Computed values

| Crystal | System | Functional | Remark | Quadrupole coupling eQVzz/h of ¹¹⁵In [MHz] | Net spin on the atom (in its Voronoi cell) [electrons] |
|---|---|---|---|---|---|
| cubic In<sub>2</sub>O<sub>3</sub> | point defect Be<sub>In</sub>, charge 0, spin 1/2, on the In site with 6 O at a mean 2.19 Å, about C1 symmetry, nucleus: In with 6 O at 2.11 to 2.25 Å, 2.25 Å from the atom with the most spin | r2SCAN on HSE06 geometries | a lower, rearranged state exists | 145 | -0.005 |